{"compound": "CoNiP", "space_group": "P4/nmm", "method": "r²SCAN", "ΔHf [eV/atom]": -0.5}